Calculated properties

At the DFT (r2SCAN) level, SrPdCuGe2 (I-4m2) (remark: without LO-TO splitting) shows an ω_max(Γ) of 206 cm^-1.

According to OFR2, AsNbP (P4/nmm) has an electronic DOS in a window of about ±0.2 eV centered on the Fermi energy of 0.405 states/eV per atom.

At the DFT (PBEsol) level, Rh2CdZn3 (Cmmm) shows a mean atomic volume of 14.2 Å³/atom.

According to DFT (PBEsol), ordered Al₀.₅In₀.₅N (P-4m2) has a direction-averaged lattice contribution to the thermal conductivity at room temperature of 105.5 W/mK, a κ_ph(300 K) perpendicular to the c axis of 118.6 W/mK, a κ_L,c(300 K) of 79.31 W/mK and an orientation-averaged phonon thermal conductivity at room temperature for isotopically pure material of 106.7 W/mK.